Simulation summary

GaAlSb2 [P-4m2], interstitial Na, an ordered alloy
functional: DD-RSH-CAM + a hydrogenic model with r2SCAN's band mass
remark: a lower state may be missing; spin-orbit coupling matters here, and is left out; this method missed its lab check
trap level E$_{t}$ − E$_{v}$ (+/0): 1.15 eV
trap depth E$_{c}$ − E$_{t}$ (+/0): 0.01 eV

Pd adatom on free-standing monolayer GaS
functional: dielectric-dependent range-separated hybrid r2SCAN
remark: the same atoms are lower as another defect; such values missed their lab check
trap level E$_{t}$ − E$_{v}$ (0/−): 3.37 eV
trap depth E$_{c}$ − E$_{t}$ (0/−): 0.93 eV
defect level ε(0/-1) with respect to the vacuum level: -3.97 eV

Zn$_{4}$SeS$_{3}$ [#215], interstitial Ta, chemically ordered alloy
functional: HSE06 hybrid DFT
remark: a lower state may be missing; spin-orbit coupling matters here, and is left out; less sure for a partly filled d or f shell; the host's gap may be too narrow; this method missed its lab check
trap level E$_{t}$ − E$_{v}$ (3+/2+): 0.64 eV
trap depth E$_{c}$ − E$_{t}$ (3+/2+): 2.39 eV
trap level E$_{t}$ − E$_{v}$ (2+/+): 2.20 eV
trap depth E$_{c}$ − E$_{t}$ (2+/+): 0.84 eV
trap level E$_{t}$ − E$_{v}$ (+/−): 2.63 eV
trap depth E$_{c}$ − E$_{t}$ (+/−): 0.40 eV

3C-SiC [F-43m], C on Si's site next to C on Si's site, in its lowest form at each charge
functional: r2SCAN meta-GGA
remark: one charge would lose its carrier to a band; not checked against measurements
trap level E$_{t}$ − E$_{v}$ (2+/+): -0.21 eV
pressure coefficient of the (+2/+1) transition level relative to the valence band maximum: -6 meV/GPa
shift per unit pressure of the (+2/+1) trap depth measured from the conduction band edge, E$_{C}$ − E$_{T}$: 4 meV/GPa

sapphire (Al$_{2}$O$_{3}$), interstitial H next to Ca replacing Al, most stable geometry for each charge state
functional: r2SCAN meta-GGA
remark: one charge would lose its carrier to a band; not checked against measurements
trap level E$_{t}$ − E$_{v}$ (2+/+): -0.29 eV
pressure coefficient of the (+2/+1) transition level relative to the valence band maximum: -15 meV/GPa
shift per unit pressure of the (+2/+1) trap depth measured from the conduction band edge, E$_{C}$ − E$_{T}$: 65 meV/GPa

2H-MoTe$_{2}$ [#194], Bi replacing Mo
functional: r2SCAN+rVV10 with HSE06 band edges
remark: spin-orbit coupling matters here, and is left out; a charge may not be stable; this method missed its lab check
trap level E$_{t}$ − E$_{v}$ (+/0): 0.40 eV
trap depth E$_{c}$ − E$_{t}$ (+/0): 0.79 eV
trap level E$_{t}$ − E$_{v}$ (0/−): 0.60 eV
trap depth E$_{c}$ − E$_{t}$ (0/−): 0.59 eV
trap level E$_{t}$ − E$_{v}$ (−/2−): 0.92 eV
trap depth E$_{c}$ − E$_{t}$ (−/2−): 0.27 eV

beta-Ga2O3 [C2/m], Sb on Ga's site, on the Ga site with 6 O neighbours at a mean 2.00 Å, net spin 1 μB at charge +1 and 0 μB at charge 0
functional: HSE06 hybrid DFT
remark: one charge is never the lowest (negative U)
trap level E$_{t}$ − E$_{v}$ (+/0): 3.33 eV
trap depth E$_{c}$ − E$_{t}$ (+/0): 0.88 eV

Al_ad on free-standing puckered single-layer GeS
functional: r2SCAN+rVV10+SOC
remark: such values missed their lab check
trap level E$_{t}$ − E$_{v}$ (2+/+): -0.78 eV
trap depth E$_{c}$ − E$_{t}$ (2+/+): 2.73 eV
defect level ε(+2/+1) with respect to the vacuum level: -6.11 eV

bixbyite In$_{2}$O$_{3}$ [#206], Te replacing O, spin state with total moment 1 μB for defect charge +1 and 0 μB for defect charge 0
functional: HSE06 hybrid DFT
remark: one charge is never the lowest (negative U)
trap level E$_{t}$ − E$_{v}$ (+/0): 2.07 eV
trap depth E$_{c}$ − E$_{t}$ (+/0): 0.54 eV

interstitial Au atom in amorphous hydrogenated silicon carbonitride, a-SiCN:H, containing 39 at.% H, cell average, taking the minimum-energy configuration from each cell
functional: r2SCAN meta-GGA
remark: not checked against measurements; the glass is a bond-switching model; charge or spin leaves the guest in some cells; a charge between them is left out, as it didn't stay on the guest; inside a band
trap level E$_{t}$ − E$_{v}$ (3+/+): -0.55 eV

zinc-blende GaAs [F-43m], Os on Ga's site, net spin 1 μB at charge 0 and 2 μB at charge -1
functional: DD-r2SCAN
remark: the spin is unsure
trap level E$_{t}$ − E$_{v}$ (0/−): 1.23 eV
trap depth E$_{c}$ − E$_{t}$ (0/−): 0.12 eV

In$_{4}$AsP$_{3}$ [#215], I replacing P, chemically ordered alloy
functional: HSE06 + a hydrogenic model with r2SCAN's band mass
trap level E$_{t}$ − E$_{v}$ (2+/+): 1.12 eV
trap depth E$_{c}$ − E$_{t}$ (2+/+): 0.03 eV
trap level E$_{t}$ − E$_{v}$ (+/0): 1.15 eV
trap depth E$_{c}$ − E$_{t}$ (+/0): 0.00 eV

orthorhombic MoO$_{3}$, interstitial Cu
functional: r2SCAN+rVV10 with HSE06 band edges
remark: a lower state may be missing; less sure for a partly filled d or f shell; the host's gap is unsure
trap level E$_{t}$ − E$_{v}$ (3+/2+): 0.46 eV
trap depth E$_{c}$ − E$_{t}$ (3+/2+): 2.79 eV
trap level E$_{t}$ − E$_{v}$ (2+/+): 1.85 eV
trap depth E$_{c}$ − E$_{t}$ (2+/+): 1.40 eV

α-quartz SiO$_{2}$, interstitial Li next to Ge replacing Si, most stable geometry for each charge state
functional: r2SCAN meta-GGA
remark: not checked against measurements
trap level E$_{t}$ − E$_{v}$ (+/−): 4.39 eV
pressure coefficient of the (+1/-1) transition level relative to the valence band maximum: 94 meV/GPa
shift per unit pressure of the (+1/-1) trap depth measured from the conduction band edge, E$_{C}$ − E$_{T}$: -1 meV/GPa

ZrHfO$_{4}$ [#7], Y replacing Zr next to Mg replacing Hf, chemically ordered alloy, most stable configuration at every charge state
functional: r2SCAN meta-GGA
remark: the pair may not be bound; its two charges lie on unlike sites or axes; not checked against measurements
trap level E$_{t}$ − E$_{v}$ (−/3−): 0.52 eV
pressure coefficient of the (-1/-3) transition level relative to the valence band maximum: 8 meV/GPa
shift per unit pressure of the (-1/-3) trap depth measured from the conduction band edge, E$_{C}$ − E$_{T}$: 5 meV/GPa

Si$_{2}$CN$_{4}$ [#41], Pt replacing Si
functional: G₀W₀@r2SCAN + r2SCAN relaxation energies
remark: spin-orbit coupling matters here, and is left out; less sure for a partly filled d or f shell; the host's gap may be too narrow; not converged with the cell's size; not checked against measurements
trap level E$_{t}$ − E$_{v}$ (+/0): 1.31 eV
trap level E$_{t}$ − E$_{v}$ (0/−): 2.68 eV

AlInP$_{2}$ [#115], interstitial O
functional: DD-RSH-CAM
remark: a lower state may be missing; this method missed its lab check
trap level E$_{t}$ − E$_{v}$ (0/2−): 1.83 eV
trap depth E$_{c}$ − E$_{t}$ (0/2−): 0.55 eV

BiSbTe$_{3}$ [#10], interstitial Ta, chemically ordered alloy
functional: DD-RSH-CAM
remark: an unsure finite-size correction; a lower state may be missing; spin-orbit coupling matters here, and is left out; less sure for a partly filled d or f shell; a charge may not be stable; this method missed its lab check
trap level E$_{t}$ − E$_{v}$ (5+/3+): 0.02 eV
trap depth E$_{c}$ − E$_{t}$ (5+/3+): 0.45 eV
trap level E$_{t}$ − E$_{v}$ (3+/2+): 0.26 eV
trap depth E$_{c}$ − E$_{t}$ (3+/2+): 0.21 eV
trap level E$_{t}$ − E$_{v}$ (2+/+): 0.30 eV
trap depth E$_{c}$ − E$_{t}$ (2+/+): 0.18 eV

ceria (CeO$_{2}$) [#225], interstitial Pd
functional: HSE06 hybrid DFT
remark: a lower state may be missing; less sure for a partly filled d or f shell; r2SCAN misplaces the host's 4f levels; the host's gap may be too narrow; this method missed its lab check
trap level E$_{t}$ − E$_{v}$ (0/−): 3.10 eV
trap depth E$_{c}$ − E$_{t}$ (0/−): 0.53 eV

ZrPbO$_{3}$ [#55], As replacing O, Wyckoff position 4e, coordinated by 2 Zr and 2 Pb at an average distance of 2.33 Å
functional: HSE06 hybrid DFT
remark: an unsure finite-size correction; the host's gap is unsure; not checked against measurements
trap level E$_{t}$ − E$_{v}$ (7+/5+): 1.44 eV
trap depth E$_{c}$ − E$_{t}$ (7+/5+): 2.49 eV

wurtzite CdS, Bi replacing S
functional: DD-RSH-CAM
remark: spin-orbit coupling matters here, and is left out; this method missed its lab check
trap level E$_{t}$ − E$_{v}$ (3+/+): 1.01 eV
trap depth E$_{c}$ − E$_{t}$ (3+/+): 1.80 eV
trap level E$_{t}$ − E$_{v}$ (+/0): 1.28 eV
trap depth E$_{c}$ − E$_{t}$ (+/0): 1.53 eV
trap level E$_{t}$ − E$_{v}$ (0/−): 1.83 eV
trap depth E$_{c}$ − E$_{t}$ (0/−): 0.98 eV

monoclinic HfO$_{2}$ [#14], Zr replacing Hf next to S replacing O, most stable geometry for each charge state
functional: r2SCAN meta-GGA
remark: its two charges lie on unlike sites or axes; not checked against measurements
trap level E$_{t}$ − E$_{v}$ (2+/0): 1.22 eV
pressure coefficient of the (+2/0) transition level relative to the valence band maximum: -10 meV/GPa
shift per unit pressure of the (+2/0) trap depth measured from the conduction band edge, E$_{C}$ − E$_{T}$: 15 meV/GPa

hexagonal GeO$_{2}$, interstitial H next to N replacing O, most stable geometry for each charge state
functional: HSE06 hybrid DFT
remark: not checked against measurements
trap level E$_{t}$ − E$_{v}$ (+/0): 1.37 eV
pressure coefficient of the (+1/0) transition level relative to the valence band maximum: 20 meV/GPa
shift per unit pressure of the (+1/0) trap depth measured from the conduction band edge, E$_{C}$ − E$_{T}$: 36 meV/GPa

diamond cubic Si [#227], interstitial Cr next to B on a lattice site, spin state with total moment 4 μB for defect charge +1 and 5 μB for defect charge 0
functional: DD-r2SCAN
trap level E$_{t}$ − E$_{v}$ (+/0): 0.08 eV
trap depth E$_{c}$ − E$_{t}$ (+/0): 1.07 eV

MgZn7Se8 [F-43m], Sb on Se's site, an ordered alloy, on the 16e site with 4 Zn neighbours at a mean 2.47 Å
functional: HSE06 hybrid DFT
remark: the host's gap may be too narrow; not checked against measurements
trap level E$_{t}$ − E$_{v}$ (+/0): 0.41 eV
trap depth E$_{c}$ − E$_{t}$ (+/0): 2.09 eV
trap level E$_{t}$ − E$_{v}$ (0/−): 1.11 eV
trap depth E$_{c}$ − E$_{t}$ (0/−): 1.39 eV

AlGa$_{3}$P$_{4}$ [#215], As replacing Al, chemically ordered alloy
functional: G₀W₀@r2SCAN + r2SCAN relaxation energies
remark: not converged with the cell's size; not checked against measurements
trap level E$_{t}$ − E$_{v}$ (2+/+): 0.99 eV
trap level E$_{t}$ − E$_{v}$ (+/0): 1.41 eV

La atom dissolved interstitially in amorphous ZrSiO$_{4}$, cell average, taking the minimum-energy configuration from each cell
functional: r2SCAN+rVV10 on r2SCAN geometries
remark: not checked against measurements; a learned potential made the glass; charge or spin leaves the guest in some cells
trap level E$_{t}$ − E$_{v}$ (3+/2+): 3.02 eV

C [#227], Sn on a lattice site next to Mg on a lattice site, most stable geometry for each charge state
functional: r2SCAN meta-GGA
trap level E$_{t}$ − E$_{v}$ (+/0): 0.46 eV
pressure coefficient of the (+1/0) transition level relative to the valence band maximum: 1 meV/GPa
shift per unit pressure of the (+1/0) trap depth measured from the conduction band edge, E$_{C}$ − E$_{T}$: 4 meV/GPa

alpha-SnO, interstitial W
functional: DD-RSH-CAM
remark: an unsure finite-size correction; a lower state may be missing; spin-orbit coupling matters here, and is left out; less sure for a partly filled d or f shell; the host's gap may be too wide; this method missed its lab check
trap level E$_{t}$ − E$_{v}$ (+/0): 0.53 eV

orthorhombic YF$_{3}$ [#62], C replacing Y
functional: HSE06 hybrid DFT
remark: the host's gap may be too narrow; this method missed its lab check
trap level E$_{t}$ − E$_{v}$ (+/−): 5.22 eV
trap depth E$_{c}$ − E$_{t}$ (+/−): 5.01 eV
trap level E$_{t}$ − E$_{v}$ (−/2−): 6.29 eV
trap depth E$_{c}$ − E$_{t}$ (−/2−): 3.94 eV
trap level E$_{t}$ − E$_{v}$ (2−/3−): 7.06 eV
trap depth E$_{c}$ − E$_{t}$ (2−/3−): 3.17 eV

Ge$_{4}$Se$_{3}$S [#2], Y replacing Ge, chemically ordered alloy, 2i lattice site, coordination shell of 1 S and 2 Se with mean radius 2.53 Å
functional: r2SCAN+rVV10 with HSE06 band edges + a hydrogenic model with r2SCAN's band mass
remark: this method missed its lab check
trap level E$_{t}$ − E$_{v}$ (+/0): 1.44 eV
trap depth E$_{c}$ − E$_{t}$ (+/0): 0.01 eV

ScAl7N8 [Cm], Sr on Sc's site, an ordered alloy
functional: DD-RSH-CAM
remark: this method missed its lab check
trap level E$_{t}$ − E$_{v}$ (0/−): 2.26 eV
trap depth E$_{c}$ − E$_{t}$ (0/−): 3.74 eV